Calculated properties

At the r²SCAN level, Sr2AlRuO6 (strontium aluminum ruthenium oxide) in Fm-3m, cubic shows a magnetic energy difference ΔE = E_other − EFM (lowest-energy other order) of -82.1 meV per magnetic atom.
At the r²SCAN+U level, V2MoO5 in C2/c shows a magnetic energy difference ΔE = E_other − EFM (lowest-energy other order) of 11.3 meV per magnetic atom.
At the r²SCAN level, MgMn2B4 in Immm shows a magnetic energy difference ΔE = E_other − EFM (lowest-energy other order) of -19 meV per magnetic atom.
According to r²SCAN+rVV10, SnMo2O7 (tin molybdenum oxide) in C2/c, monoclinic (remark: the magnetic order is undecided) has a magnetic energy difference ΔE = E_other − EFM (lowest-energy other order) of 1.3 meV per magnetic atom.
According to r²SCAN+U, CuFeRh2O5 (copper iron rhodium oxide) in P-6m2, hexagonal has a magnetic energy difference ΔE = E_other − EFM (lowest-energy other order) of -295 meV per magnetic atom.
At the r²SCAN+rVV10 level, CrTa8Nb7S8 (chromium tantalum niobium sulfide) in P4mm, tetragonal shows a magnetic energy difference ΔE = E_other − EFM (lowest-energy other order) of -18 meV per magnetic atom.
According to r²SCAN+U, Cr2VO5 (chromium vanadium oxide) in P-1, triclinic has a magnetic energy difference ΔE = E_other − EFM (lowest-energy other order) of 7 meV per magnetic atom.
According to r²SCAN, Pa2CrSi2 (protactinium chromium silicide) in Immm, orthorhombic (remark: the magnetic order is undecided) has a magnetic energy difference ΔE = E_other − EFM (lowest-energy other order) of -3 meV per magnetic atom.